compound & symmetry & functional & volume [Å³ per atom] \\
\hline
tin zirconium titanium oxide (Sn2ZrTiO6) & Fm-3m & SevenNet-0 (machine-learned potential) & 13.5 \\
As1 Ga1 P1 Tl1 & Pmm2 & AM05 & 25.4 \\